First-principles data

formula; space group; theory; largest lasting moment of a d shell in the paramagnet [μB]; largest instantaneous moment of a d shell [μB]; mass enhancement of the quasiparticles
LaCo2BGe; I4mm; PBEsol+DMFT; 0.090; 1.417; 1.195